DFT results

Within hybrid DFT (HSE06), Sc$_3$TaO$_7$ (Cm) is found to have a calculated smallest direct band-gap energy E$_g$,dir of 5.43 eV.
Within hybrid DFT (HSE06), AgNbS$_2$ (R3m) is found to have a calculated smallest direct band-gap energy E$_g$,dir of 1.41 eV and a calculated band gap including spin-orbit coupling of 0.32 eV.
Within hybrid DFT (HSE06), trisodium hexafluorochromate (Na$_3$CrF$_6$) (Ia$\bar{3}$) is found to have a calculated smallest direct band-gap energy E$_g$,dir of 5.80 eV, a density of 2.93 g/cm^3 and an energy above the lowest-energy combination of other phases of 18 meV/atom.
Zn$_2$Ge$_2$As$_3$P (C2) was studied in hybrid DFT (HSE06), where its calculated smallest direct band-gap energy E$_g$,dir equals 1.30 eV, its calculated band gap including spin-orbit coupling equals 1.24 eV, its density equals 5.00 g/cm^3 and its energy above the lowest-energy combination of other phases equals 3 meV/atom.
Measurements on GeS2 (orthorhombic, Fdd2) find a density of 2.94 g/cm³ (287 K). Measurements on GeS2 (phase not stated) find a band gap of 3.4 eV. Within hybrid DFT (HSE06), germanium disulphide (GeS$_2$) (I$\bar{4}$2d) is found to have a calculated smallest direct band-gap energy E$_g$,dir of 3.88 eV, a calculated band gap including spin-orbit coupling of 3.77 eV, a density of 3.07 g/cm^3 and an energy above the lowest-energy combination of other phases of 29 meV/atom.
CaY$_2$ReIrH$_{12}$ (R3m) was studied in r2SCANh, where its calculated smallest direct band-gap energy E$_g$,dir equals 2.65 eV, its density equals 5.78 g/cm^3 and its energy above the lowest-energy combination of other phases equals -10 meV/atom.
Within hybrid DFT (HSE06), TlSn$_2$Br$_5$ (Pna2$_1$) is found to have a calculated smallest direct band-gap energy E$_g$,dir of 3.12 eV.
Within r2SCAN+D4, ScSbTe$_3$ (R$\bar{3}$) is found to have a calculated smallest direct band-gap energy E$_g$,dir of 0.68 eV.
TlRh$_5$S$_8$ (P$\bar{1}$) was studied in hybrid DFT (HSE06), where its calculated smallest direct band-gap energy E$_g$,dir equals 1.25 eV.
Zn$_3$In$_8$Sn$_3$N$_{14}$ (P2$_1$) was studied in hybrid DFT (HSE06), where its calculated smallest direct band-gap energy E$_g$,dir equals 0.96 eV.
Cs$_3$Rb$_5$(SeH)$_4$I$_4$ (R3m) was studied in hybrid DFT (HSE06), where its calculated smallest direct band-gap energy E$_g$,dir equals 4.17 eV and its calculated band gap including spin-orbit coupling equals 4.00 eV.
Within hybrid DFT (HSE06), Ca$_3$Hf$_2$Ge$_2$Mo$_3$O$_{20}$ (C2/c) is found to have a calculated smallest direct band-gap energy E$_g$,dir of 4.66 eV, a density of 5.80 g/cm^3 and an energy above the lowest-energy combination of other phases of 36 meV/atom.
Hg$_2$CdZnBr$_8$ (R3m) was studied in hybrid DFT (HSE06), where its calculated smallest direct band-gap energy E$_g$,dir equals 2.95 eV.
Measurements on SiC (cubic, F-43m) find a smallest direct gap of 6.0 eV (300 K). 4H-SiC (P63mc) was studied in hybrid DFT (HSE06), where its calculated smallest direct band-gap energy E$_g$,dir equals 4.37 eV.
MgBe2S3 (I-4m2) was studied in hybrid DFT (HSE06), where its calculated smallest direct band-gap energy E$_g$,dir equals 4.30 eV, its density equals 2.28 g/cm^3 and its energy above the lowest-energy combination of other phases equals 81 meV/atom.
InTa7O19 (P-6c2) was studied in hybrid DFT (HSE06), where its calculated smallest direct band-gap energy E$_g$,dir equals 3.69 eV, its density equals 8.47 g/cm^3 and its energy above the lowest-energy combination of other phases equals 35 meV/atom.
Cs4Mg3Cl10 (Cmce) was studied in hybrid DFT (HSE06), where its calculated smallest direct band-gap energy E$_g$,dir equals 6.46 eV and its calculated band gap including spin-orbit coupling equals 6.42 eV.
Within hybrid DFT (HSE06), Li$_8$(NO$_3$)$_6$(O$_2$) (P2$_1$/c) is found to have a calculated smallest direct band-gap energy E$_g$,dir of 1.55 eV.
Within hybrid DFT (HSE06), SrSi$_4$O$_9$ (P$\bar{6}$c2) is found to have a calculated smallest direct band-gap energy E$_g$,dir of 6.57 eV, a density of 3.42 g/cm^3 and an energy above the lowest-energy combination of other phases of 49 meV/atom.
Within hybrid DFT (HSE06), In$_2$B$_3$Se$_3$ (P$\bar{1}$) is found to have a calculated smallest direct band-gap energy E$_g$,dir of 1.88 eV.
SrPbLuTaO$_6$ (P2$_1$) was studied in hybrid DFT (HSE06), where its calculated smallest direct band-gap energy E$_g$,dir equals 4.88 eV, its density equals 8.78 g/cm^3 and its energy above the lowest-energy combination of other phases equals 19 meV/atom.
Within hybrid DFT (HSE06), Cs$_2$Si$_2$Te$_2$Se$_3$ (P2$_1$3) is found to have a calculated smallest direct band-gap energy E$_g$,dir of 2.69 eV.
Mg$_{13}$ZnSe$_{14}$ (P3m1) was studied in hybrid DFT (HSE06), where its calculated smallest direct band-gap energy E$_g$,dir equals 1.62 eV.
Within r2SCAN+rVV10, CsInO (P3$_1$21) is found to have a calculated smallest direct band-gap energy E$_g$,dir of 0.77 eV.